First-principles data

* Cd2HgTe3 in Cmc21: r²SCAN enthalpy of formation -0.44 eV per atom
* ordered Ba0.5Sr0.5O in R-3m: r2SCAN+rVV10 G 47 GPa, Young's modulus of elasticity 120 GPa
* Cd2Zn2Te3S in C2: AMSET without the carriers' screening of phonons (r2SCAN's bands fitted to HSE06's, with spin-orbit coupling) n-type Seebeck coefficient S (10¹⁹ cm⁻³, 900 K, AMSET) -197 μV K⁻¹, inverse electron lifetime due to polar phonons in the impurity-free crystal at 900 K 105.9 per ps, relative contribution of polar optical phonons to electron scattering in the pure crystal at 900 K 95 %
* Sn2InSb in I-42d: r2SCAN+rVV10 mass per unit volume 5.59 g/cm3, formation energy ΔEcp relative to the most competing phases 114 meV atom⁻¹, E_coh per atom 3.08 eV per atom, density of states at the Fermi level 0.01 per eV per atom
* Ta3YO9 in P21/m, start: r²SCAN, carriers: holes: G0W0 from r2SCAN, with spin-orbit coupling where it matters, averaged at 300 K, over all directions direction-averaged hole mass from G0W0 1.78 m_0
* Nb5Ge4 in Pnma, (1 2 1) facet: GGA-PBEsol work function 4.41 eV
* MoNb3S8 in Pm: isotropic Eliashberg theory in r2SCAN isotropic Eliashberg Tc 16.6 K
* wolframite-type MgWO4 in P2/c: r²SCAN electronic part of the relative permittivity at the r²SCAN level 4.10
* BiAlCdTe in R3m: B3LYP magnetic moment per atom 0.00 μ_B/atom
* Cu8Ge in I4/mmm: r2SCAN, for the best-conducting or the mean polarisation lowest plasmon resonance energy (max-conductivity or avg. polarization) 12.36 eV
* cation-ordered orthorhombic TiZnN2: r²SCAN volume per atom 12.0 Å^3/atom
* FeZnLa2O6 in C2/m: r²SCAN magnetic moment per atom 0.00 μ_B/atom
* 2H-CoAgO2 in P63/mmc: r²SCAN mass per unit volume 7.59 g/cm3, formation energy ΔEcp relative to the most competing phases -112 meV atom⁻¹, E_coh per atom 4.32 eV per atom
* Ga7Pt3 in Im-3m: r²SCAN electron–phonon coupling constant times mean square phonon energy 76.2 meV², logarithmic average phonon frequency ω_log in r2SCAN 12.2 meV
* AlAsO3 in R-3: G0W0 from r2SCAN (with r2SCAN's spin-orbit coupling added) calculated direct QP gap (G₀W₀+SOC) 7.02 eV, calculated energy difference between the lowest direct and fundamental quasiparticle gaps (G₀W₀ including spin–orbit coupling) 0.53 eV
* CrCaP2O7 in P-1: r2SCAN+U largest atomic magnetic moment 3.11 Bohr magnetons, μ0M 0.00 T, E(lowest non-FM order) − E(FM) -9 meV per magnetic atom
* olivine-type Mg2SiS4 in Pnma, temperature: 300, mass of: S, mass: 16.0: Boltzmann equation in r2SCAN, with S's mass set to 16 κl,avg (300 K, BTE, r2SCAN, mass of one element modified) 5.59 W m-1 K-1, largest principal value of the r2SCAN BTE lattice thermal conductivity tensor at 300 K with the mass of one element artificially altered 7.50 W m-1 K-1, r2SCAN BTE phonon thermal conductivity κph in the direction of poorest heat conduction at 300 K, with one element assigned a different mass 3.89 W m-1 K-1, r2SCAN-BTE phonon thermal conductivity anisotropy factor (highest/lowest direction) at 300 K after changing the atomic mass of one element 1.93, mean phonon thermal conductivity of the isotopically pure crystal at 300 K from the Boltzmann transport equation in r2SCAN, with the mass of one element altered 5.66 W m-1 K-1, mean fractional linewidth ⟨Γ/ω⟩ at T = 300 K from the phonon BTE (r2SCAN, one element assigned a different mass) 1.80 %
* antiperovskite InTi3C: phonons alone in r2SCAN, at 300 K electron λ_mfp (300 K, r2SCAN) 4.0 nm
* Sn3Y10Te3 in P-62m: r2SCAN, with independent particles thin-film extinction coefficient (k) at λ = 193 nm 2.17, n (film, λ = 193 nm) 1.61
* Sr2Al6O11 in Pnnm: r2SCAN0, of the electrons alone, at long wavelengths birefringence magnitude 0.008, optical index n 1.654
* Bi3SbO7 in Cmcm: DD-RSH-CAM with spin-orbit coupling calculated minimum direct energy gap less the fundamental gap with the dielectric-dependent range-separated hybrid DD-RSH-CAM 0.04 eV
* TiIn2F6 in P-3m1: r²SCAN volume per atom 16.1 Å^3/atom
* Al2InP3 in Cc: r²SCAN electronic part of the relative permittivity at the r²SCAN level 7.99
* Sr2CuTeO6 in I4/m, start: r²SCAN: G0W0 from r2SCAN r2SCAN+G0W0 band gap 2.39 eV, minimum spin-conserving direct band gap (r2SCAN+G0W0) 2.65 eV, exchange splitting of the conduction band minimum from G0W0 on top of r2SCAN 0.00 eV, valence band edge spin splitting (G0W0 on r2SCAN) 0.00 eV